According to HSE06, PrCuO2 (space group R-3m) (remark: 4f moments left out) has a magnetic moment of 0.0 μB per atom.

According to r²SCAN, Ru2SrO8 (space group R-3, No. 148) has a magnetic moment of 0.2 μB per atom.

According to r²SCAN, MoRh18Zn10B8 (space group P4/mbm) has a magnetic moment of 0.0 μB per atom.

At the r²SCAN level, PbSr3I8 (space group P6_3mc, No. 186) shows a magnetic moment of 0.0 μB per atom.

At the r²SCAN+rVV10 level, Sr2PBr (space group R-3m) shows a magnetic moment of 0.0 μB per atom.

According to r²SCAN, Ga4CdSb4S (space group R3m, No. 160) has a magnetic moment of 0.0 μB per atom.

According to r²SCAN+rVV10, CdIn4Sb4Se (space group Cm) has a magnetic moment of 0.0 μB per atom.

At the PBEsol level, CaB6 (space group Pm-3m) shows a magnetic moment of 0.0 μB per atom.

According to r²SCAN+rVV10, WBSe (space group R-3m, No. 166) has a magnetic moment of 0.0 μB per atom.

According to r²SCAN+rVV10, In4CdCu (space group I422, No. 97) has a magnetic moment of 0.0 μB per atom.

At the r²SCAN+D4 level, BiSbTe3 (space group R3m, No. 160) shows a magnetic moment of 0.0 μB per atom.

According to r²SCAN+rVV10, PtBi24Sb7S48 (space group P1, No. 1) (remark: the magnetic order is undecided) has a magnetic moment of 0.0 μB per atom.

According to r²SCAN, BiNbTi2 (space group P4_2/mmc, No. 131) has a magnetic moment of 0.4 μB per atom.

According to r²SCAN+U, NiCu8Sr7O16 (space group Cm, No. 8) (remark: the magnetic order is undecided) has a magnetic moment of 0.1 μB per atom.

At the r²SCAN level, Sn15CuFe48 (space group Fmm2, No. 42) shows a magnetic moment of 2.0 μB per atom.

According to r²SCAN+D4, TeSe2 (space group R-3m, No. 166) has a magnetic moment of 0.0 μB per atom.

At the rev-vdW-DF2 level, ScHCl2 (space group P6_3/mmc, No. 194) shows a magnetic moment of 0.0 μB per atom.

At the r²SCAN+rVV10 level, SrRb4Cl6 (space group R-3c, No. 167) shows a magnetic moment of 0.0 μB per atom.

At the r²SCAN+U+rVV10 level, NiO(OH) (space group Cm) shows a magnetic moment of 0.2 μB per atom.

At the r²SCAN level, triclinic tungsten trioxide shows a magnetic moment of 0.0 μB per atom.

According to r²SCAN, MoW2V3 (space group P-3m1, No. 164) has a magnetic moment of 0.0 μB per atom.

At the r²SCAN+rVV10 level, Pt4NdNa (space group F-43m, No. 216) (remark: 4f moments left out) shows a magnetic moment of 0.0 μB per atom.

According to r²SCAN+rVV10, Al2RhMn (space group I4/mmm, No. 139) has a magnetic moment of 0.0 μB per atom.

According to r²SCAN+rVV10, Zn4Ba9N (space group I4/m, No. 87) has a magnetic moment of 0.0 μB per atom.

At the r²SCAN level, Pt9Ni2Mg (space group P4/mmm, No. 123) shows a magnetic moment of 0.0 μB per atom.

According to HSE06, AlAsO3 (aluminum arsenite) (space group R-3, No. 148) has a magnetic moment of 0.0 μB per atom.

According to r²SCAN, Sr24TaNb15O64 (space group R3m) has a magnetic moment of 0.0 μB per atom.

According to r²SCAN+rVV10, vacancy-ordered double perovskite Rb2HfCl6 (space group Fm-3m) has a magnetic moment of 0.0 μB per atom.

According to r²SCAN, CrB-type scandium monosilicide has a magnetic moment of 0.0 μB per atom.

At the HSE06 level, Cu3ZnNi4V16O48 (space group C2) (remark: the magnetic order is undecided) shows a magnetic moment of 0.2 μB per atom.

At the r²SCAN level, SnTi35 (space group P-6m2, No. 187) shows a magnetic moment of 0.0 μB per atom.

At the r²SCAN+rVV10 level, CuCaSb (space group P6_3/mmc, No. 194) shows a magnetic moment of 0.0 μB per atom.